Calculated properties

GaSc₅N₆ (space group P6̄m2) ([0001] axis strained uniaxially by -1.5%) was studied in PBEsol, where its volume equals 12.7 Å³/atom. Within MACE-MPA-0 (machine-learned potential), Ba3SrHf2O8 (space group Amm2) is found to have a volume of 16.8 Å³/atom. ScBN2 (space group R3) was studied in PBEsol, where its volume equals 11.6 Å³/atom. Within PBEsol, LaAgTa₂O₇ (space group I4̄m2) ([110] axis strained uniaxially by -3%) is found to have a volume of 14.4 Å³/atom.